DFT results

[PET-OMat-S (machine-learned potential)] rhombohedral Rh2CoNiAl4 in #166 (remark: doubtful: the cell is unstable against strain in DFT): incompressibility = 175 GPa
[HSE06] cubic CaSiS3 in #221: incompressibility = 81 GPa
[PET-OMat-S (machine-learned potential)] rhombohedral In3GaBSb5 in #160: incompressibility = 43 GPa
[PET-OMat-S (machine-learned potential)] orthorhombic Fe4Co3PdB4 in #38: incompressibility = 223 GPa